[r²SCAN] HfTi2Cr3Ge3 (001) surface (No. 62): E_surf = 2.02 J m⁻²
[r²SCAN] boron subphosphide (10-14) surface (No. 166): E_surf = 3.33 J m⁻²
[r²SCAN] Zr5Pt3C (P63/mcm), (10-10) surface: E_surf = 2.01 J m⁻²
[r²SCAN] Zr5Pb3O (P63/mcm), (0001) surface: E_surf = 1.14 J m⁻²
[r²SCAN] Ti2Mn4AlSi (112) surface (No. 123): E_surf = 1.79 J m⁻²
[r²SCAN] Ti4VNi2Cu (P4/mmm), (301) surface: E_surf = 2.10 J m⁻²
[r²SCAN] BaNi2N2 (101) surface (No. 140): E_surf = 0.74 J m⁻²
[r2SCAN+rVV10] Al2SiTe (110) surface (No. 122): E_surf = 0.84 J m⁻²
[r²SCAN] Nb6Mn6ZnGaSi4 (Pmm2), (001) surface: E_surf = 2.34 J m⁻²
[r²SCAN] L12 Mn3Ir (110) surface: E_surf = 2.18 J m⁻²
[r²SCAN] PbHg2F6 (Immm), (015) surface: E_surf = 0.31 J m⁻²
[r2SCAN+U] NiFe2O4 (C2/m), (010) surface: E_surf = 1.58 J m⁻²